Simulation summary

tetragonal SrTiO3 (I4/mcm), Co on Ti's site, charge -2, spin 3/2, about Ci symmetry by DD-PBE0 on HSE06 geometries (remark: some of the distortion may be the host's own) => integrated spin density summed over all Co sites 2.69 electrons, integrated spin density summed over all O sites 0.26 electrons, integrated spin density summed over all Sr sites -0.01 electrons, integrated spin density summed over all Ti sites 0.06 electrons